{"formula": "CaF2", "sg": "Pnma", "case": "Ti substituting for Ca, 1 in 8", "xc": "mBJ", "total magnetic moment per cell [μB]": 2, "largest local spin magnetic moment μ_spin [μB]": 1.827}
{"formula": "Hf2Zr6CN7", "sg": "P-1", "case": "Sc substituting for Zr (site 3 of 3), 1 in 12", "xc": "r²SCAN", "density of electronic states g(E) within roughly 0.4 eV on either side of the Fermi level [states/eV per atom]": 0.284}
{"formula": "Co2Cs4SeS3F2", "sg": "Cm, No. 8", "xc": "r²SCAN", "remark": "doubtful", "electron band mass [mₑ]": 1.22}
{"formula": "RuPtNi2Al2", "sg": "P4mm", "xc": "GGA-PBEsol", "single-crystal elastic constant C33 [GPa]": 216.7, "single-crystal elastic constant C44 [GPa]": 147.4, "Poisson's ratio (Hill)": 0.341, "longitudinal sound speed in the polycrystalline material [km s⁻¹]": 5.495, "polycrystalline transverse sound velocity [km s⁻¹]": 2.700, "Debye characteristic temperature from elastic data [K]": 388.6}